Simulation summary

According to GGA-PBEsol, CuCrHfSe4 in P2/m (under uniaxial strain of -1% in the [001] direction) has a largest Cu–ligand distance in the first coordination shell of 2.633 angstrom and a mean transverse strain ε_trans of 0.265 %.
At the r²SCAN level, Ag3Cu3Sn2 in Pm (+2.4% biaxial strain in the (001) plane) shows a largest Cu–ligand distance in the first coordination shell of 3.218 angstrom and an ε⊥ (normal to the (001) plane) of -4.172 %.
At the GGA-PBEsol level, Ag2CuSn in Pmn21 (at 8 GPa) shows a largest Cu–ligand distance in the first coordination shell of 2.865 angstrom and a relative volume variation of -6.044 %.
At the GGA-PBE level, NiCu3 in Pmmm (-3.6% biaxial strain parallel to (001)) shows a largest Cu–ligand distance in the first coordination shell of 2.709 angstrom and an ε⊥ (normal to the (001) plane) of 4.008 %.
According to GGA-PBE, Pd3AgCu2Sn2 in Pm (+0.8% biaxial strain parallel to (001)) has a largest Cu–ligand distance in the first coordination shell of 3.266 angstrom and an ε⊥ (normal to the (001) plane) of -0.921 %.
At the PBE+D3(BJ) level, CuAlCl4 in P2/m (under uniaxial strain of +2.4% in the [100] direction) shows a largest Cu–ligand distance in the first coordination shell of 2.632 angstrom and a mean transverse strain ε_trans of -0.083 %.
According to GGA-PBE, Cu2PbO2 in C2/c (-1.5% biaxial strain in the (001) plane) has a largest Cu–ligand distance in the first coordination shell of 1.877 angstrom and an ε⊥ (normal to the (001) plane) of 1.412 %.
According to r²SCAN, Ag3CuNi2Sn2 in Pm (under uniaxial strain of +2% in the [001] direction) has a largest Cu–ligand distance in the first coordination shell of 2.923 angstrom and a mean transverse strain ε_trans of -0.739 %.
According to r²SCAN, AgCuS in Cmcm (under uniaxial strain of -2.4% in the [100] direction) has a largest Cu–ligand distance in the first coordination shell of 2.257 angstrom and a mean transverse strain ε_trans of 1.111 %.
At the r²SCAN level, Ag4CuInSn2 in Pm (-3% biaxial strain parallel to (010)) shows a largest Cu–ligand distance in the first coordination shell of 3.351 angstrom and an ε⊥ (normal to the (010) plane) of 3.902 %.
At the GGA-PBEsol level, Cu2CoSnS4 in Fmm2 (-1% biaxial strain parallel to (001)) shows a largest Cu–ligand distance in the first coordination shell of 2.259 angstrom and an ε⊥ (normal to the (001) plane) of 1.344 %.
At the DFT-LDA level, Be3Cu in C2/m (-1% biaxial strain parallel to (010)) shows a largest Cu–ligand distance in the first coordination shell of 2.694 angstrom and an ε⊥ (normal to the (010) plane) of 1.349 %.
At the GGA-PBE level, PtAgCuAl in Pmmm (+2.4% uniaxial strain along [001]) shows a largest Cu–ligand distance in the first coordination shell of 2.890 angstrom and a mean transverse strain ε_trans of -0.729 %.
According to GGA-PBEsol, CuCr2S2Te2 in Cm (-2.25% biaxial strain in the (100) plane) has a largest Cu–ligand distance in the first coordination shell of 2.522 angstrom and an ε⊥ (normal to the (100) plane) of 2.375 %.
According to GGA-PBE, Ni3Cu3Sn2 in Pmm2 (-0.5% biaxial strain in the (001) plane) has a largest Cu–ligand distance in the first coordination shell of 2.916 angstrom.
According to r²SCAN, PtCu3 in C2/m (-1.5% biaxial strain in the (100) plane) has a largest Cu–ligand distance in the first coordination shell of 2.691 angstrom and an ε⊥ (normal to the (100) plane) of 1.280 %.
At the GGA-PBE level, Ag2Cu3NiSn2 in Pm (-1.2% biaxial strain in the (001) plane) shows a largest Cu–ligand distance in the first coordination shell of 3.236 angstrom and an ε⊥ (normal to the (001) plane) of 1.728 %.
According to GGA-PBEsol, CoCu3 in Cmmm (+1.5% biaxial strain parallel to (001)) has a largest Cu–ligand distance in the first coordination shell of 2.559 angstrom and an ε⊥ (normal to the (001) plane) of -0.945 %.
At the GGA-PBE level, LiCaCu4 in Cmmm (+1.5% biaxial strain parallel to (100)) shows a largest Cu–ligand distance in the first coordination shell of 3.057 angstrom and an ε⊥ (normal to the (100) plane) of -1.072 %.
At the GGA-PBEsol level, MnCuB8 in C2/m (at 6 GPa) shows a largest Cu–ligand distance in the first coordination shell of 2.316 angstrom and a relative volume variation of -2.550 %.
According to DFT-LDA, Ti2NiCu in P21/m (under uniaxial strain of +1.5% in the [001] direction) has a largest Cu–ligand distance in the first coordination shell of 2.644 angstrom and a mean transverse strain ε_trans of -0.482 %.
According to GGA-PBE, CuGaSeTe in Cc (-1% biaxial strain parallel to (100)) has a largest Cu–ligand distance in the first coordination shell of 2.574 angstrom and an ε⊥ (normal to the (100) plane) of 0.629 %.
According to GGA-PBE, CoCu in C2/m (+1.6% uniaxial strain along [100]) has a largest Cu–ligand distance in the first coordination shell of 2.601 angstrom and a mean transverse strain ε_trans of -0.580 %.
At the GGA-PBEsol level, AgCu2Sn in Amm2 (+0.75% biaxial strain in the (100) plane) shows a largest Cu–ligand distance in the first coordination shell of 3.091 angstrom.
According to GGA-PBE, Ni3AgCu2Sn2 in Pmm2 (+2.4% biaxial strain in the (001) plane) has a largest Cu–ligand distance in the first coordination shell of 3.135 angstrom and an ε⊥ (normal to the (001) plane) of -2.854 %.
At the DFT-LDA level, eta2-AlCu in C2/m (under uniaxial strain of +2.4% in the [001] direction) shows a largest Cu–ligand distance in the first coordination shell of 2.781 angstrom and a mean transverse strain ε_trans of -0.562 %.
According to GGA-PBEsol, Cu2NiSn in Amm2 (+0.75% uniaxial strain along [100]) has a largest Cu–ligand distance in the first coordination shell of 2.905 angstrom and a mean transverse strain ε_trans of -0.252 %.
At the r²SCAN level, Cu5NiSn2 in Amm2 (-2% biaxial strain parallel to (010)) shows a largest Cu–ligand distance in the first coordination shell of 3.003 angstrom and an ε⊥ (normal to the (010) plane) of 2.974 %.
According to GGA-PBE, NiCuZn2 in Pmmm has a largest Cu–ligand distance in the first coordination shell of 2.717 angstrom.
At the PBE+D3(BJ) level, CuSiO3 in Pmn21 (at 1.5 GPa) shows a largest Cu–ligand distance in the first coordination shell of 1.857 angstrom and a relative volume variation of -4.211 %.
At the r²SCAN level, Cu2ScAlO4 in C2/m (under uniaxial strain of -1% in the [010] direction) shows a largest Cu–ligand distance in the first coordination shell of 1.846 angstrom and a mean transverse strain ε_trans of 0.193 %.
At the GGA-PBE level, RuCo2Cu in Cm (+3% biaxial strain parallel to (100)) (remark: doubtful) shows a largest Cu–ligand distance in the first coordination shell of 2.700 angstrom and an ε⊥ (normal to the (100) plane) of -1.890 %.